Calculated properties

Task: estimate the r2SCAN result for Sm₂Ni₃Si₅ (Ibam).
Answer: 5d orbital population per Sm atom (occupied states) 2.5, occupied Sm 5d band center relative to the Fermi level -3.24 eV, 3d orbital population per Ni atom (occupied states) 8.9, occupied Ni 3d band center relative to the Fermi level -2.70 eV, 3p orbital population per Si atom (occupied states) 2.9 and occupied Si 3p band center relative to the Fermi level -4.10 eV

Q: What does r2SCAN+rVV10 give for La₃NSe₃ (C2/m)?
A: The 5d orbital population per La atom (occupied states) is 1.6, the centroid of the occupied La 5d PDOS (E_VBM = 0) is -2.39 eV, the 4f orbital population per La atom (occupied states) is 0.2, the centroid of the occupied La 4f PDOS (E_VBM = 0) is -1.53 eV, the 2p orbital population per N atom (occupied states) is 3.8 and the centroid of the occupied N 2p PDOS (E_VBM = 0) is -1.86 eV.

Task: estimate the r2SCAN+rVV10 result for KGdThTe₆ (Amm2).
Answer: 3p orbital population per K atom (occupied states) 6.0, centroid of the occupied K 3p PDOS (E_VBM = 0) -14.27 eV, 5d orbital population per Gd atom (occupied states) 2.0, 4f orbital population per Gd atom (occupied states) 7.1, centroid of the occupied Gd 4f PDOS (E_VBM = 0) -5.03 eV and 6d orbital population per Th atom (occupied states) 2.5

Task: estimate the r2SCAN result for Pu2Rh3Al (R-3m).
Answer: 3p orbital population per Al atom (occupied states) 1.8 and occupied Al 3p band center relative to the Fermi level -3.16 eV

Task: estimate the r2SCAN result for YCoSn2 (P-1).
Answer: 4d orbital population per Y atom (occupied states) 2.1, occupied Y 4d band center relative to the Fermi level -2.38 eV, 3d orbital population per Co atom (occupied states) 8.0, occupied Co 3d band center relative to the Fermi level -1.74 eV, 5s orbital population per Sn atom (occupied states) 1.4 and occupied Sn 5s band center relative to the Fermi level -7.76 eV

Q: What does r2SCAN+U+rVV10 give for CoCl2·4H2O (P21/c)?
A: The 3p orbital population per Cl atom (occupied states) is 5.6 and the centroid of the occupied Cl 3p PDOS (E_VBM = 0) is -1.42 eV.

Task: estimate the r2SCAN+rVV10 result for C₂H₃BF₄LiN (P2₁/c).
Answer: 1s orbital population per H atom (occupied states) 0.7, centroid of the occupied H 1s PDOS (E_VBM = 0) -4.31 eV, 2p orbital population per F atom (occupied states) 5.6 and centroid of the occupied F 2p PDOS (E_VBM = 0) -2.76 eV

Q: What does r2SCAN give for Sr2Zn3In4Al (P-4m2)?
A: The 3p orbital population per Al atom (occupied states) is 2.4 and the occupied Al 3p band center relative to the Fermi level is -3.20 eV.